polar o-phase (Pca21) HfO2 (100) film with 6 layers of metal ions and vacuum on both sides, polarization along c, H2O adsorbed on both sides, 1 per side per 25 Å² surface cell
functional: LDA on r2SCAN+rVV10 geometries
remark: the same calculation in r2SCAN+rVV10 missed its lab check
surface energy (mean of both faces, relative to the crystal and free H2O at 0 K): 0.31 J/m^2
adsorption energy per H2O relative to the bare film (negative if favorable): -2.524 eV